| Crystal | Space group | System | Theory | Remark | ΔEB(Sr 3d) relative to Sr_La (q = -1) [eV] |
|---|---|---|---|---|---|
| hexagonal La2O3 | P-3m1 | Si_La–Sr_La, charge 0, atom: Sr with 7 O at 2.41 to 2.90 Å, part of the defect | HSE06 ΔSCF on r²SCAN geometries | such values missed their lab check, which had only other elements | 0.26 |